Ni4Au2Ag3 (space group C2/m)
functional: r²SCAN
mean separation ⟨d⟩ between silver and its 12 closest neighbors: 2.735 Å

Zn6Ag2Ir (space group No. 12)
functional: r²SCAN
mean separation ⟨d⟩ between silver and its 12 closest neighbors: 2.783 Å

Au10IrAg (space group No. 2)
functional: GGA-PBEsol
mean separation ⟨d⟩ between silver and its 12 closest neighbors: 2.866 Å